* low-density amorphous InGaZnO4 (4.75 g/cm³), O atom (bonded to 2 In, 1 Ga and 1 Zn; 3.92 Å from the defect) at interstitial H (charge -1; as a hydroxyl; nearest metals In at 2.5 Å, Zn at 2.6 Å, In at 2.8 Å, Zn at 2.8 Å and Zn at 2.8 Å): HSE06 on r²SCAN geometries (remark: such values missed their lab check; a learned potential made the glass; metals trap two of the electrons, and in HSE06 such forms are almost never as stable as charge +1; includes a lasting rearrangement of the glass) ¹⁷O QCC (C_Q) 2.74 MHz
* amorphous In-Ga-Zn oxide (In:Ga:Zn = 1:1:2), O atom (bonded to 1 In and 3 Zn; 3.28 Å from the defect) at an O vacancy (charge 0; the missing O was bonded to 2 In and 2 Zn; nearest metals Zn at 1.7 Å, In at 2.0 Å, In at 2.1 Å, Zn at 2.4 Å and In at 3.2 Å): HSE06 on r²SCAN geometries (remark: such values missed their lab check; a learned potential made the glass) ¹⁷O QCC (C_Q) 3.08 MHz
* In2O3 in the amorphous state, O atom (bonded to 4 In; 3.29 Å from the defect) at an O vacancy holding one H (charge +1; as H on metal; the missing O was bonded to 3 In; nearest metals In at 2.1 Å, In at 2.3 Å, In at 3.1 Å, In at 3.7 Å and In at 3.9 Å): HSE06 on r²SCAN geometries (remark: such values missed their lab check; a learned potential made the glass; includes a lasting rearrangement of the glass) ¹⁷O QCC (C_Q) -2.61 MHz
* amorphous 2:1:2 indium-gallium-zinc oxide, O atom (bonded to 3 In and 1 Zn at 2.04 to 2.40 Å), defect-free, quenched sample 4: LAK on r²SCAN geometries (remark: such values missed their lab check; a learned potential made the glass; the sign means little, as η is near 1) ¹⁷O QCC (C_Q) -3.06 MHz
* amorphous In-Ga-Zn oxide (In:Ga:Zn = 1:3:6), O atom (bonded to 4 Zn; 2.87 Å from the defect) at an O vacancy (charge 0; the missing O was bonded to 4 Zn; nearest metals Zn at 1.6 Å, Zn at 1.7 Å, Zn at 1.8 Å, Zn at 1.9 Å and Zn at 2.7 Å): r2SCAN meta-GGA (remark: such values missed their lab check; a learned potential made the glass) ¹⁷O QCC (C_Q) 3.05 MHz, quadrupolar asymmetry 0.09
* amorphous 5:1:6 indium-gallium-zinc oxide, O atom (bonded to 1 Ga and 2 Zn at 1.85 to 1.99 Å), defect-free, quenched sample 2: r²SCAN with semicore states (remark: such values missed their lab check; a learned potential made the glass; the sign means little, as η is near 1) ¹⁷O QCC (C_Q) 2.28 MHz
* amorphous 1:1:4 indium-gallium-zinc oxide, O atom (bonded to 1 In and 3 Zn; 3.38 Å from the defect) at interstitial H (charge -1; as a hydroxyl; nearest metals Zn at 2.2 Å, Zn at 2.4 Å, Zn at 2.4 Å, Ga at 2.6 Å and In at 2.9 Å): HSE06 on r²SCAN geometries (remark: such values missed their lab check; a learned potential made the glass; it may ionize in a larger cell; metals trap two of the electrons, and in HSE06 such forms are almost never as stable as charge +1; the sign means little, as η is near 1) ¹⁷O QCC (C_Q) -3.09 MHz
* amorphous 2:2:1 indium-gallium-zinc oxide, O atom (bonded to 1 In, 2 Ga and 1 Zn; 3.31 Å from the defect) at interstitial H (charge -1; as H on metal; nearest metals Ga at 1.7 Å, Zn at 1.7 Å, In at 3.0 Å, Ga at 3.0 Å and In at 3.2 Å): HSE06 on r²SCAN geometries (remark: such values missed their lab check; a learned potential made the glass; usually not the lowest form at this charge; includes a lasting rearrangement of the glass) ¹⁷O QCC (C_Q) 3.21 MHz
* amorphous In-Ga-Zn oxide (In:Ga:Zn = 4:1:1), O atom (bonded to 2 In and 1 Zn; 2.73 Å from the defect) at an O vacancy holding one H (charge +1; as H on metal; the missing O was bonded to 3 In and 1 Zn; nearest metals In at 2.0 Å, In at 2.2 Å, Zn at 2.3 Å, In at 2.4 Å and Zn at 3.2 Å): HSE06 on r²SCAN geometries (remark: such values missed their lab check; a learned potential made the glass) ¹⁷O QCC (C_Q) 5.48 MHz
* amorphous 2:1:3 indium-gallium-zinc oxide, O atom (bonded to 3 In and 1 Zn; 2.45 Å from the defect) at an O vacancy holding one H (charge -1; as H on metal; the missing O was bonded to 1 In and 2 Zn; nearest metals Zn at 1.9 Å, Zn at 2.2 Å, In at 2.4 Å, In at 2.8 Å and Zn at 3.1 Å): LAK on r²SCAN geometries (remark: such values missed their lab check; a learned potential made the glass; it may ionize in a larger cell; metals trap two of the electrons, and in HSE06 such forms are almost never as stable as charge +1) ¹⁷O QCC (C_Q) 2.82 MHz
* a-InGaO (In:Ga = 1:1), O atom (bonded to 2 In and 1 Ga at 1.86 to 2.22 Å), defect-free, quenched sample 2: LAK on r²SCAN geometries (remark: such values missed their lab check; a learned potential made the glass) ¹⁷O QCC (C_Q) 4.88 MHz
* a-InGaO (In:Ga = 2:1), O atom (bonded to 1 In and 2 Ga; to 2 In and 2 Ga without the defect; 2.98 Å from the defect) at interstitial H (charge -1; as H on metal; nearest metals Ga at 1.5 Å, Ga at 2.6 Å, Ga at 2.9 Å, In at 2.9 Å and In at 3.3 Å): HSE06 on r²SCAN geometries (remark: such values missed their lab check; a learned potential made the glass; usually not the lowest form at this charge; includes a lasting rearrangement of the glass) ¹⁷O QCC (C_Q) -3.95 MHz
* amorphous In-Ga-Zn oxide (In:Ga:Zn = 1:3:2), O atom (bonded to 2 Ga and 1 Zn; 2.91 Å from the defect) at an O vacancy holding two H (charge 0; as two H on metals; the missing O was bonded to 2 In and 1 Ga; nearest metals In at 1.8 Å, Ga at 1.8 Å, In at 2.3 Å, Ga at 3.1 Å and Ga at 3.2 Å): HSE06 on r²SCAN geometries (remark: such values missed their lab check; a learned potential made the glass) ¹⁷O QCC (C_Q) -4.28 MHz
* amorphous 3:1:2 indium-gallium-zinc oxide, O atom (bonded to 2 In and 1 Zn; 3.22 Å from the defect) at an O vacancy (charge 0; the missing O was bonded to 3 In; nearest metals In at 1.8 Å, In at 1.8 Å, In at 2.1 Å, Ga at 3.6 Å and Zn at 3.7 Å): LAK on r²SCAN geometries (remark: such values missed their lab check; a learned potential made the glass) ¹⁷O QCC (C_Q) 3.02 MHz
* amorphous In-Ga-Zn oxide (In:Ga:Zn = 2:3:1), O atom (bonded to 1 In and 2 Ga; 2.93 Å from the defect) at interstitial H (charge -1; as H on metal; nearest metals In at 1.8 Å, Ga at 1.8 Å, Zn at 2.8 Å, Ga at 3.0 Å and In at 3.1 Å): LAK on r²SCAN geometries (remark: such values missed their lab check; a learned potential made the glass; usually not the lowest form at this charge) ¹⁷O QCC (C_Q) 3.40 MHz
* amorphous In-Ga-Zn oxide (In:Ga:Zn = 5:1:3), O atom (bonded to 1 Ga and 2 Zn at 1.82 to 1.95 Å), defect-free, quenched sample 1: r2SCAN meta-GGA (remark: such values missed their lab check; a learned potential made the glass) ¹⁷O QCC (C_Q) 4.48 MHz, quadrupolar asymmetry 0.67